Simulation summary

Compound  Symmetry  Case  Functional  Remark  Result
cubic yttrium(III) oxide  Ia-3  Al_Y-O_i complex, charge +2, on the Y site with 6 O at 2.25 to 2.33 Å, atom: O with 2 O at 1.46 to 1.47 Å and 1 Al at 1.93 Å, part of the defect  r²SCAN ΔSCF  such values missed their lab check  initial-state component of the oxygen 1s XPS chemical shift, referenced to the defect-free host 6.76 eV
adsorbed H2 on the mixed Ni/Si-terminated (111) surface of NiSi with an ethylcyclopentadienyl (EtCp) precoverage of 1.9 per nm²  -  surface cell area 1.54 nm²  rev-vdW-DF2  -  net charge of the adsorbed species by Bader analysis -0.01 e; Δφ on adsorption 0.00 eV; harmonic ν_max of the adsorbate 4235 1/cm